Simulation summary

Sn3CdO4 (C2/m), +2.4% biaxial strain in the (001) plane
functional: rev-vdW-DF2
E(ε) − E(0): 6.942 meV/atom
mean in-plane stress σ_∥ (positive = tensile): 2.825 GPa

AgLiCl2 (R-3m, no. 166), under uniaxial strain of +1% in the [0001] direction, other dimensions fixed
functional: DFT-PBEsol
E(ε) − E(0): 0.079 meV/atom
uniaxial stress (tension positive): 0.635 GPa

TiWO5 (Amm2, no. 38), +2.4% (001) biaxial strain, out-of-plane dimension fixed
functional: DFT-PBE
E(ε) − E(0): 24.18 meV/atom
mean in-plane stress σ_∥ (positive = tensile): 11.81 GPa

zinc blende cadmium(II) telluride, [111] axis strained uniaxially by -1.5%
functional: DFT (LDA)
E(ε) − E(0): 1.247 meV/atom
uniaxial stress (tension positive): -0.786 GPa

CoNi3Si8 (Pmmm, no. 47), +2% (001) biaxial strain, out-of-plane dimension fixed
functional: PET-OMAD-S (machine-learned potential)
E(ε) − E(0): 11.20 meV/atom
mean in-plane stress σ_∥ (positive = tensile): 6.629 GPa

ilmenite-type MnNiO3 (R-3), -2.4% biaxial strain in the (11-20) plane
functional: MACE-MPA-0+D3(BJ) (machine-learned potential)
E(ε) − E(0): 12.49 meV/atom
mean in-plane stress σ_∥ (positive = tensile): -8.667 GPa

SnGe (R-3m, no. 166), -1.5% biaxial strain parallel to (11-20)
functional: GFN1-xTB (tight binding)
E(ε) − E(0): 2.357 meV/atom
mean in-plane stress σ_∥ (positive = tensile): -0.815 GPa

BaSrZr2O6 (Fm-3m), +3.38% shear strain between [110] and [001]
functional: PET-OMAD-S (machine-learned potential)
E(ε) − E(0): 3.870 meV/atom
τ_shear: 2.562 GPa